{"compound": "Y4GaSi3", "space_group": "Cm", "method": "r²SCAN", "average distance from the Ga site to its 2 nearest neighbors [Å]": 2.538}
{"compound": "Sr2SnGaSi", "space_group": "Pm", "method": "r²SCAN", "average distance from the Ga site to its 2 nearest neighbors [Å]": 2.415}